Computed values

[r2SCAN ΔSCF on r2SCAN+rVV10 geometries] clean (10-10)-oriented AlN surface, surface Al atom (bonded to 3 N, and to C of the adsorbate; level with the adsorbate-free surface's top heavy atom) beside reacted AlEt3 (split into C4H10Al (on Al and N) and C2H5 (on Al)), adsorbed at a surface density of 1.08 × 10¹⁴ per cm² (remark: its lab check passed, but had no case like this; its calibration, in a metal, may not carry over; other products may be lower): Al 2p3/2 core-level binding energy (CLBE, from the surface's pre-adsorption vacuum level, aligned to one measured peak) = 78.42 eV